Simulation summary

## intermetallic SrZn5 (space group P6/mmm, No. 191)
r2SCAN-L results
electronic DOS in a window of about ±0.2 eV centered on the Fermi energy: 0.387 states/eV per atom

## intermetallic MoCoRh5In (space group Pmmm, No. 47)
PBEsol+SOC results
electronic DOS in a window of about ±0.2 eV centered on the Fermi energy: 0.924 states/eV per atom
maximum atom-resolved spin moment: 0.926 μB
largest magnitude of the atomic orbital moment μ_L: 0.070 μB

## MgSc2N (space group R-3m)
HSE12s results
average volume per atom: 18 Å³/atom

## ordered FrBr0.75I0.25 (space group Cmmm, No. 65)
DFT-PBEsol results
remark: doubtful
harmonic average of the effective mass of holes over crystal directions: 1.557 mₑ

## PbSi6C7 (space group R3m, No. 160)
DFT-PBEsol results
formation enthalpy: 0.1 eV/atom

## magnesium cadmium mercury telluride (MgCd3Hg2Te6) (space group P3m1, No. 156)
N12 results
average volume per atom: 35 Å³/atom

## sodium tantalum nitride (NaTaN2) (space group I-42d, No. 122)
DFT-PBEsol results
softest optical mode frequency at q = 0 (negative if unstable): 133.2 cm⁻¹
mean electronic dielectric constant ε_∞: 5.685
lattice thermal conductivity (κ_xx + κ_yy + κ_zz)/3 at 300 K: 7.755 W/(m K)
in-plane (⊥ c) lattice thermal conductivity at 300 K: 6.920 W/(m K)
κ_L along the c axis at 300 K: 9.425 W/(m K)
directionally averaged lattice thermal conductivity at 300 K without isotope scattering: 7.761 W/(m K)

## intermetallic Zr3PdZn2 (space group P4mm, No. 99)
MACE-MPA-0 (machine-learned potential) results
softest optical mode frequency at q = 0 (negative if unstable): 81.37 cm⁻¹